| crystal | case | theory | remark | ¹¹⁵In nuclear quadrupole coupling constant (C_Q) [MHz] | η (EFG) |
|---|---|---|---|---|---|
| amorphous In-Ga-Zn oxide (In:Ga:Zn = 3:2:1) | In atom (bonded to 6 O; 3.64 Å from the defect) at an O vacancy holding one H (charge +1; as H on metal; the missing O was bonded to 1 In, 1 Ga and 1 Zn; nearest metals Ga at 1.8 Å, In at 2.1 Å, Zn at 2.3 Å, Ga at 3.1 Å and In at 3.7 Å) | DFT-r2SCAN | such values missed their lab check, which had only other elements; a learned potential made the glass | -90 | 0.56 |